{"compound": "wurtzite aluminum nitride", "space_group": "P6₃mc, hexagonal", "system": "As at the N position, charge +1, spin 1/2, about C3v symmetry, nucleus: N with 4 Al at 1.88 to 1.91 Å, 3.19 Å from the atom with the most spin, mean of 3 alike", "method": "r2SCAN on HSE06 geometries", "CQ(¹⁴N) [MHz]": 0.27, "Voronoi spin population of the atom [electrons]": 0.046}
{"compound": "monoclinic hafnium dioxide", "system": "N at the O position neighboring N at the O position, charge +2, spin 1, on the O site with 3 Hf at a mean 2.08 Å and the O site with 3 Hf at a mean 2.08 Å, about C1 symmetry, nucleus: N with 1 N at 1.27 Å and 3 Hf at 2.26 to 2.35 Å, part of the defect, 1.27 Å from the atom with the most spin", "method": "r2SCAN on HSE06 geometries", "CQ(¹⁴N) [MHz]": -1.70, "Voronoi spin population of the atom [electrons]": 0.733}
{"compound": "Si2N2O", "space_group": "Cmc21", "system": "O on N's site next to interstitial H, charge -1, spin 1/2, about C1 symmetry, nucleus: N with 3 Si at 1.72 to 1.81 Å, 3.58 Å from the atom with the most spin", "method": "r2SCAN on HSE06 geometries", "remark": "this charge is never the stable one", "CQ(¹⁴N) [MHz]": -2.36, "Voronoi spin population of the atom [electrons]": 0.029}
{"compound": "alpha-quartz silicon dioxide", "space_group": "P3₂21, trigonal", "system": "N at the O position, charge 0, spin 1/2, about C1 symmetry, nucleus: N with 2 Si at 1.70 to 1.71 Å, part of the defect and with the most spin", "method": "r2SCAN on HSE06 geometries", "CQ(¹⁴N) [MHz]": 5.80, "Voronoi spin population of the atom [electrons]": 0.866}
{"compound": "β-silicon nitride", "system": "antisite Si on the N sublattice neighboring interstitial H, charge -1, spin 1/2, on the N site with 3 Si at a mean 1.74 Å, about C1 symmetry, nucleus: N with 3 Si at 1.71 to 1.77 Å, 3.26 Å from the atom with the most spin", "method": "r2SCAN on HSE06 geometries", "remark": "this charge is never the stable one", "CQ(¹⁴N) [MHz]": -2.05, "Voronoi spin population of the atom [electrons]": 0.032}
{"compound": "h-boron nitride", "space_group": "P6₃/mmc, hexagonal", "system": "vacant B site neighboring interstitial H, at the measured lattice, charge 0, spin 1, about C2v symmetry, nucleus: N with 3 B at 1.44 to 1.45 Å, 2.36 Å from the atom with the most spin, mean of 2 alike, the lower in isotropic coupling's size of 2 such", "method": "r2SCAN on HSE06 geometries", "CQ(¹⁴N) [MHz]": -0.33, "Voronoi spin population of the atom [electrons]": 0.050}
{"compound": "hexagonal gallium(III) nitride", "system": "Al at the Ga position neighboring a N self-interstitial, charge 0, spin 1/2, about C1 symmetry, nucleus: N with 1 N at 1.36 Å, 1 Al at 1.85 Å and 1 Ga at 1.86 Å, part of the defect and with the most spin", "method": "r2SCAN on HSE06 geometries", "CQ(¹⁴N) [MHz]": -4.15, "Voronoi spin population of the atom [electrons]": 0.558}
{"compound": "cubic yttrium(III) oxide", "system": "N at the O position, charge +3, spin 1, about C1 symmetry, nucleus: N with 1 O at 1.26 Å and 3 Y at 2.45 to 2.72 Å, part of the defect and with the most spin", "method": "r2SCAN on HSE06 geometries", "remark": "this charge is never the stable one", "CQ(¹⁴N) [MHz]": 2.28, "Voronoi spin population of the atom [electrons]": 1.269}